Computed values

NbSiAs (space group P4/nmm, No. 129), (110) in-plane biaxial strain of -1%
functional: r²SCAN
strain component in the direction normal to (110): 0.386 %

CuNaC₂ (space group P4/mmm, No. 123), (110) in-plane biaxial strain of -2%
functional: r²SCAN
strain component in the direction normal to (110): 0.751 %

ZrSiO4 (space group I41/amd), +1.5% biaxial strain in the (110) plane
functional: r²SCAN
strain component in the direction normal to (110): -1.774 %

ZnPdLa₂As₂O₂ (space group P4̄m2, No. 115), (110) in-plane biaxial strain of +2.4%
functional: r²SCAN
strain component in the direction normal to (110): -1.886 %

W₂B (space group I4/mcm, No. 140), (110) in-plane biaxial strain of +0.75%
functional: r²SCAN
strain component in the direction normal to (110): -0.580 %

HfTi3Mo2Pt2 (space group I4mm), -1.2% biaxial strain in the (110) plane
functional: r²SCAN
strain component in the direction normal to (110): 1.296 %

Co₃Fe₂Mn (space group P4/mmm, No. 123), (110) in-plane biaxial strain of -2.4%
functional: r²SCAN
strain component in the direction normal to (110): 1.347 %

RbCsGeBr₄ (space group I4mm, No. 107), (110) in-plane biaxial strain of -2%
functional: r²SCAN
strain component in the direction normal to (110): 1.712 %

WCr₃Sb₈ (space group P422, No. 89), (110) in-plane biaxial strain of -3.6%
functional: r²SCAN
strain component in the direction normal to (110): 2.467 %

NbIrCo2 (space group P4/mmm), +0.8% biaxial strain in the (110) plane
functional: r²SCAN
strain component in the direction normal to (110): -0.468 %

NiPtFe (space group I4mm, No. 107), (110) in-plane biaxial strain of +0.8%
functional: r²SCAN
strain component in the direction normal to (110): -0.990 %

AlAg₈ (space group I4/mmm, No. 139), (110) in-plane biaxial strain of +3%
functional: r²SCAN
strain component in the direction normal to (110): -4.720 %

NiGe (space group P4/nmm), -4.5% biaxial strain in the (110) plane
functional: r²SCAN
strain component in the direction normal to (110): 2.937 %

In₆Ir (space group P4/mmm, No. 123), (110) in-plane biaxial strain of +1.5%
functional: r²SCAN
strain component in the direction normal to (110): -1.964 %

NiIr₅ (space group P4/mmm, No. 123), (110) in-plane biaxial strain of -2%
functional: r²SCAN
strain component in the direction normal to (110): 1.650 %

Bi₂O₂Se (space group I4/mmm, No. 139), (110) in-plane biaxial strain of -3%
functional: GGA-PBEsol
strain component in the direction normal to (110): 1.838 %

rutile SnO2 (space group P42/mnm), +2.4% biaxial strain in the (110) plane
functional: r²SCAN
strain component in the direction normal to (110): -0.890 %

ZrS (space group P4/nmm), -1.6% biaxial strain in the (110) plane
functional: r²SCAN
strain component in the direction normal to (110): 0.520 %

Al₂InP₂As (space group I4̄m2, No. 119), (110) in-plane biaxial strain of -4.5%
functional: r²SCAN
strain component in the direction normal to (110): 4.325 %

GaB₂N₂P (space group I4̄m2, No. 119), (110) in-plane biaxial strain of -1%
functional: r²SCAN
strain component in the direction normal to (110): 0.681 %

Ga₃CuAs₂Te₂ (space group P4̄m2, No. 115), (110) in-plane biaxial strain of +0.5%
functional: r²SCAN
strain component in the direction normal to (110): -0.478 %

BaSiN2 (space group I-42d), +1.6% biaxial strain in the (110) plane
functional: r²SCAN
strain component in the direction normal to (110): -1.894 %

MgBaAsBr (space group P4/nmm, No. 129), (110) in-plane biaxial strain of -1%
functional: r²SCAN
strain component in the direction normal to (110): 0.536 %

CaMg2H6 (space group P4/mmm), +1.6% biaxial strain in the (110) plane
functional: r²SCAN
strain component in the direction normal to (110): -0.808 %

GaNi₂Pd (space group P4/mmm, No. 123), (110) in-plane biaxial strain of -0.8%
functional: r²SCAN
strain component in the direction normal to (110): 0.683 %

In₂Cu₂Co₂TiZr (space group P4̄m2, No. 115), (110) in-plane biaxial strain of -0.8%
functional: r²SCAN
strain component in the direction normal to (110): 1.048 %

In₃AuBa (space group I4mm, No. 107), (110) in-plane biaxial strain of +1%
functional: r²SCAN
strain component in the direction normal to (110): -0.921 %

In₂MgSe₄ (space group I4̄2m, No. 121), (110) in-plane biaxial strain of +1.6%
functional: HSE
strain component in the direction normal to (110): -0.588 %

AlGa₂N₃ (space group I4̄m2, No. 119), (110) in-plane biaxial strain of -2.25%
functional: r²SCAN
strain component in the direction normal to (110): 2.305 %

TaIrCoAl (space group R3m), -1% biaxial strain in the (110) plane
functional: r²SCAN
strain component in the direction normal to (110): 0.783 %

Al₂GaInN₄ (space group P4̄2m, No. 111), (110) in-plane biaxial strain of +2.4%
functional: r²SCAN
strain component in the direction normal to (110): -1.265 %